AM05 predicts that CoAuAgIn in I-4m2 (remark: doubtful: it includes the strain energy of another functional's geometry) has a formation energy of 0.1 eV per atom.